DFT results

trigonal ZrVS3Se (space group P3m1, #156), lattice fixed to that of ZrSnS3Se by rev-vdW-DF2 -> total magnetic moment per atom 0.2 μB per atom
rhombohedral CsOsF6 (cesium hexafluoroosmate(V)) (space group R-3, #148), uniaxial strain ∥ [1-100]: +3%, transverse dimensions constant by r2SCAN0 -> total magnetic moment per atom 0.4 μB per atom
tetragonal Rh6CuNiAl4 (space group I4/mmm, #139), (100) in-plane biaxial strain of -2.25% by AM05 -> total magnetic moment per atom 0.1 μB per atom
hexagonal CrSnO2 (space group P6_3/mmc, #194), (11-20) in-plane biaxial strain of +1.5% by LDA (VWN) -> total magnetic moment per atom 0.7 μB per atom
cubic CoRh7 (space group Fm-3m, #225) by r2SCAN meta-GGA (remark: not the ground state) -> total magnetic moment per atom 0.5 μB per atom
Fe2As2O7 (space group C2/m), on the lattice of Fe2P2O7 by PBEsol+U -> total magnetic moment per atom 0.7 μB per atom
tetragonal Y3Fe2Cd (space group P4/mmm, #123), lattice fixed to that of Y3Fe2Zn by DFT-LDA -> total magnetic moment per atom 0.1 μB per atom
Cr2FeAl (space group Pmmm), -1.2% biaxial strain in the (001) plane by optB88-vdW+SOC (remark: doubtful: the run may have ended in a false, metastable or unconverged electronic or spin state) -> total magnetic moment per atom 0.1 μB per atom
tetragonal ZrWFe2 (space group P4/mmm, #123) by rMS-RPBEl -> total magnetic moment per atom 0.5 μB per atom
tetragonal GdSnC (space group P4/nmm, #129), lattice fixed to that of GdSnO by r2SCAN meta-GGA -> total magnetic moment per atom 2.3 μB per atom
CuRh2Zn (space group I-4m2), on the lattice of IrRh2Zn by GGA-PBEsol -> total magnetic moment per atom 0.1 μB per atom
tetragonal RuTaO4 (space group I4_1md, #109) by SCAN -> total magnetic moment per atom 0.2 μB per atom
rhombohedral MgMnC2O6 (space group R-3, #148), (10-10) in-plane biaxial strain of -1% by GGA-PBEsol -> total magnetic moment per atom 0.5 μB per atom
tetragonal LaMn2AlGaC (space group P4mm, #99) by PBEsol+SOC -> total magnetic moment per atom 0.2 μB per atom
orthorhombic WCoIr (space group Imm2, #44) by WC -> total magnetic moment per atom 0.3 μB per atom
monoclinic CoNi3Ag2 (space group P2/m, #10) by GGA-PBEsol -> total magnetic moment per atom 0.5 μB per atom